DFT results

Task: estimate the PET-OMat-S (machine-learned potential) result for neutral V_Cu (site 2 of 4) in Ag2Al3Cu7 (Imm2) (36-atom simulation cell, with respect to the elemental phases).
Answer: formation energy 0.72 eV

Task: estimate the MS-B86bl result for As_S (site 4 of 7) in Hf3S7TeZr (P3m1) (1 out of 28) (remark: doubtful: it includes the strain energy of another functional's geometry).
Answer: substitution energy 2.72 eV

Task: estimate the DFT-PBEsol result for Mg3Pd4Ta (P4/mmm) (remark: without LO-TO splitting).
Answer: highest zone-center phonon frequency 299 cm-1

Q: What does DFT-HSE06 give for the scheelite-type IO4Rb (0 0 1) surface (12.9 Å slab)?
A: The ionization energy is 9.00 eV.

Q: What does DFT-PBEsol give for CoIr2Zn (I-4m2) (remark: without LO-TO splitting)?
A: The highest zone-center phonon frequency is 245 cm-1.

Task: estimate the r²SCAN+SOC result for the Mo2Nb3Ru (0 1 0) surface (Cmmm) (13.5 Å slab) (remark: doubtful).
Answer: density of states within about 0.2 eV of the Fermi level 0.655 states/eV per atom

Q: What does DFT-HSE06 give for the CSc5 (11-20) surface (R-3m) (6.5 Å slab)?
A: The theoretical band gap is 0.00 eV.

Task: estimate the DFT-r2SCAN result for neutral V_Hf in As2HfNi7 (I4/mmm) (50-atom simulation cell, with respect to the elemental phases).
Answer: formation energy 3.93 eV